With PBE, we obtain for 15R-zinc(II) sulfide an energy relative to the wurtzite structure of -1.80 meV/atom.

Calculations on one-dimensional long-period superstructure PdCu3 (P4/mmm) (at 4.5 GPa) with vdW-DF-C09 yield a density of states within about 0.4 eV of the Fermi level of 0.281 states/eV per atom.